According to r2SCAN meta-GGA, ordered Hf₁.₅Zr₀.₅CrMn₃ (R3m, No. 160) (remark: doubtful: it includes the strain energy of another functional's geometry) has a formation energy per atom of -0.09 eV atom⁻¹.
At the DFT (PBEsol) level, a neutral vacancy on the aluminum sublattice in V-Co-Al compound VCo₉Al₂ (P4/mmm, No. 123) (48-atom cell) (remark: doubtful: the cells may be in different spin or electronic states, so their differences needn't come from the stated change) shows a spin polarization near the Fermi level of -54.64 % and a total spin moment per cell of 39.25 μ_B.
According to SevenNet-0 (machine-learned potential), the (0001) face of Co-Ga-Al compound Co₃Ga₂Al₂ (R-3m, No. 166) (12.8 Å film) has a specific surface energy of 1.20 J/m^2.
At the SevenNet-0 (machine-learned potential) level, Mn substituting for Ge in Fe3Ge (Pm-3m) (1 in 8) shows a substitution energy E_sub of 0.93 eV.
According to DFT (PBEsol), an aluminum-for-molybdenum substitution in A15 Mo₃Ge (Pm-3n, No. 223) (1 in 24) has a D(E) averaged from about 0.4 eV below to about 0.4 eV above EF of 0.503 states/eV per atom.
According to DFT (PBEsol), an arsenic-for-selenium substitution in ordered Cd₀.₅Zn₀.₅S₀.₅Se₀.₅ (Pmn2₁, No. 31) (1 in 8) has a substitution energy E_sub of 2.17 eV.
According to DFT (PBEsol), an iron-for-cobalt substitution (11-fold site) in calcium cobalt arsenide (CaCo₆As₄) (P-6m2, No. 187) (1 in 18) (remark: doubtful: the cells may be in different spin or electronic states, so their differences needn't come from the stated change) has a substitution energy E_sub of 0.11 eV.
At the r2SCAN+D3(BJ)-ATM level, YScO2 (R-3m) shows a calculated band gap of 0.00 eV.
At the r2SCAN meta-GGA level, chalcopyrite cadmium silicon diphosphide shows an a-axis lattice constant of 5.695 angstrom and a unit-cell parameter c of 10.48 angstrom. When CdSiP2 (I-42d) is measured, a = 5.678 Å.
According to DFT (PBEsol), a neutral In vacancy (14-fold site) in Rh2In5 (C2/m) (28-atom cell, Rh-rich) has a defect formation enthalpy ΔHf of 0.96 eV.
According to MS0, 2H-TaSe2 (P63/mmc) (remark: doubtful: the cell's symmetry or starting geometry may have kept it from a lower structure) has a D(E) averaged from about 0.4 eV below to about 0.4 eV above EF of 0.633 states/eV per atom.
According to DFT (PBEsol), O′3-type Na₃SbCo₂O₆ has a softest optical mode frequency at q = 0 (negative if unstable) of 149.0 cm^-1.
According to PBEsol+DMFT, a magnesium-for-manganese substitution in manganese nickel antimonide (MnNi₆Sb) (P-6m2, No. 187) (25% Mg) (remark: not the ground state) has a maximum PM-phase persistent d-shell moment of 3.648 μ_B and a maximum instantaneous local moment of a d shell of 3.785 μ_B.
According to r2SCAN meta-GGA, the (110) face of ordered ZrIn₀.₅Al₀.₅ (Pmmm, No. 47) (7.5 Å film) has a ⟨dNN⟩ of 3.016 angstrom, a height difference between the highest and lowest nuclei in the film of 5.387 angstrom and a min. internuclear distance of 2.993 angstrom.
According to r2SCAN meta-GGA, the (110) face of Ti-V-Mn compound Ti₂V₂Mn (I4/mmm, No. 139) (4.3 Å film) (remark: doubtful) has a D(E) averaged from about 0.2 eV below to about 0.2 eV above EF of 0.989 states/eV per atom, a spin polarization near the Fermi level of -30.55 % and a maximum atom-resolved spin moment of 3.377 μ_B.
According to r2SCAN meta-GGA, the (010) face of magnesium cadmium telluride (Mg₂CdTe₃) (Cc, No. 9) (13.7 Å film) has a calculated band gap of 2.56 eV.
At the r2SCAN meta-GGA level, a scandium-for-lanthanum substitution in GdFeO3-type lanthanum titanium trioxide (1 in 8) shows a substitution energy E_sub of 1.47 eV.
According to HSE06 hybrid DFT, neutral antisite indium on the aluminum sublattice (site 4 of 4) in In₂Al₄PSb₅ (P1, No. 1) (24-atom cell, from the pure elements) (remark: doubtful: it includes the strain energy of another functional's geometry) has a defect formation enthalpy ΔHf of 0.32 eV.
At the r2SCAN+rVV10 level, a neutral Li interstitial in TiPtS2Se2 (Pm) (24-atom cell, from the pure elements) shows a defect formation enthalpy ΔHf of -1.56 eV.
According to LAK, InTaO4 (C2/m) (remark: doubtful: it includes the strain energy of another functional's geometry) has a formation energy per atom of -2.73 eV atom⁻¹.
According to r2SCAN+D3(BJ), a 2D slab of ordered Hf₀.₇₅Ti₀.₂₅SSe (Pm, No. 6) (1 layer) has a calculated band gap of 0.61 eV.
At the MACE-MPA-0 (machine-learned potential) level, the Cd-Zr-Sc-Bi compound Cd₄ZrSc₃Bi₄ (I-42m, No. 121) shows a modulus of rigidity (Hill average) of 19.84 GPa, a Young's modulus (Voigt–Reuss–Hill average) of 51.66 GPa, a highest phonon frequency at q = 0 for the cell used in the calculation of 179.1 cm^-1, a formation energy referenced to the P4/nmm phases of CdScBi and CdZrBi of 3.794 meV per atom, a Poisson's ratio νH in the Hill approximation of 0.302 and a longitudinal sound velocity vl (polycrystalline) of 2.952 km s⁻¹.
According to DFT-LDA, CdHgAsBr (Pmma, No. 51) has a calculated direct band gap of 0.906 eV.
According to PBEsol+DMFT, the Ta-Mo compound Ta₅Mo (Cmmm, No. 65) has a maximum PM-phase persistent d-shell moment of 0.085 μ_B, a maximum instantaneous local moment of a d shell of 1.721 μ_B and a quasiparticle mass renormalization of 1.012.
According to HSE06 hybrid DFT, HfRhSi (Pnma) has a D(E) averaged from about 0.4 eV below to about 0.4 eV above EF of 0.487 states/eV per atom.
According to DFT (PBEsol), a sulfur-for-nitrogen substitution (site 2 of 4) in magnesium aluminum hafnium nitride (MgAl₆HfN₈) (C2/m, No. 12) (1 in 16) has a substitution energy E_sub of 3.55 eV.
According to r2SCAN meta-GGA, an arsenic-for-sulfur substitution (site 2 of 2) in a sheet of Mo₃S₂Se₄ (25% As) (remark: doubtful) has an E_vac − EF of 5.52 eV.
According to HISS, a 2D slab of stannous sulfide (Cmc2₁, No. 36) (5 layers) has a calculated direct band gap of 1.937 eV. In experiments on bulk SnS (orthorhombic, Pnma), the smallest direct gap is 1.3 eV (approximate).
At the DFT (PBEsol) level, Zr2GaSb3 (P-4m2) shows a D(E) averaged from about 0.4 eV below to about 0.4 eV above EF of 0.367 states/eV per atom.
According to r2SCAN+rVV10, a 2D slab of PdSeICl (P-1, No. 2) (1 layer) has a formation energy per atom of -0.43 eV atom⁻¹.
According to r2SCAN+rVV10, a silicon-for-arsenic substitution in NaMgAsO₄ (I-4, No. 82) (1 in 5) has a substitution energy E_sub of -2.07 eV.
According to DFT-LDA, the (110) face of face-centered cubic zirconium (7.9 Å film) has a D(E) averaged from about 0.2 eV below to about 0.2 eV above EF of 1.608 states/eV per atom.